Computed values

At the HSE06 hybrid DFT level, Ba4Pt2HfTiO12 (space group R-3m) shows a computed electronic band gap of 2.96 eV.
When BeAl2O4 (Pnma) is measured, the band gap is 9.0 eV (approximate value). At the HSE06 hybrid DFT level, BeAl2O4 (space group P-3m1) shows a computed electronic band gap of 8.36 eV.
According to DD-r2SCANH with spin-orbit coupling, Li2Ba2SrCaSi2N6 (space group C2/c) has a computed electronic band gap of 3.27 eV.
According to r2SCAN meta-GGA, Tl2ZnB2O5 (space group C2/c) has a computed electronic band gap of 3.34 eV.